First-principles data

Compound, Symmetry, System, Method, Remark, Result, lab value
TiWN2, P-6m2, "(11-20) surface, 5.7 Å film", PBEsol, -, mean nearest-neighbour distance 2.042 Å; separation of the film's two opposite outermost atomic planes 4.138 Å; shortest interatomic distance d_min 1.984 Å, -
(11-20)-oriented Si3Ge2Sn surface, P3m1, 6.0 Å layer with hydrogen surface passivation, r2SCAN, -, ionisation energy 4.87 eV, -
NbS2, P63/mmc, "2D form, number of layers: 2", PBEsol, -, DOS within ~0.2 eV of EF 0.821 states/eV per atom, -
(0 0 1)-oriented B20 CoSi surface, P213, 8.9 Å thin film, revPBE, -, work function Φ 4.41 eV, CoSi (P213): work function 4.87 eV (polycrystal)
In4Al2As5Sb, Cm, "neutral missing As atom (site 4 of 5), 36 atoms per supercell, pure elements as reference", PBEsol, doubtful, E_form 2.44 eV, -
(0 0 1)-oriented ReSTe surface, F-43m, 5.0 Å thin film, PBEsol, -, mean nearest-neighbour distance 2.441 Å; separation of the film's two opposite outermost atomic planes 3.311 Å; shortest interatomic distance d_min 2.291 Å, -
ordered GaTe0.75S0.25, P1, "Fe-for-Ga substitution (site 4 of 4), 1 out of 16", r2SCAN+D3(BJ), -, a-axis length 3.957 Å; unit cell dimension b 6.826 Å; unit cell dimension c 8.630 Å; average of the 4 shortest interatomic distances from the doping site 2.550 Å; per-atom volume change ΔV/V0 -0.339 %, -
(10-10)-oriented CoZnTe2 surface, P-3m1, 7.3 Å thin film, PBEsol, -, mean nearest-neighbour distance 2.580 Å; separation of the film's two opposite outermost atomic planes 6.028 Å; shortest interatomic distance d_min 2.523 Å, -
SnSiS2Se2, Pm, "sheet, 2 layers", revPBE+D3(BJ), doubtful, CBM depth below vacuum 5.27 eV, -
CoIr2, P-3m1, "(0001) surface, 19.1 Å film", PBEsol, -, mean nearest-neighbour distance 2.546 Å; separation of the film's two opposite outermost atomic planes 16.72 Å; shortest interatomic distance d_min 2.526 Å, -
Pt3TeSe5, P3m1, "Bi-for-Se substitution (site 3 of 5), 1 out of 20", rev-vdW-DF2, -, ΔE_sub 0.46 eV, -
PtPdTe2S2, Pm, "neutral S-on-Te antisite (9-fold site), 24-atom cell, from the pure elements", MACE-MPA-0 (machine-learned potential), doubtful: it includes the strain energy of another functional's geometry, E_form 0.10 eV, -
Fe3Si, Fm-3m, "(110) surface, 3.9 Å film", PBEsol, -, net magnetization 1.61 Bohr magnetons per atom, -
hexagonal GaTe, -, "2D form, 1-layer", PBEsol+D3(BJ), -, ionisation energy 5.10 eV, GaTe (C2/m): ionisation energy 4.95 eV
(0 1 0)-oriented TaW2Mo surface, Cmm2, 9.0 Å thin film, PBEsol, -, theoretical band gap 0.00 eV, -
(0001)-oriented Ag3Cd surface, P63/mmc, 4.8 Å thin film, MACE-MPA-0 (machine-learned potential), -, surface energy 0.62 J/m², -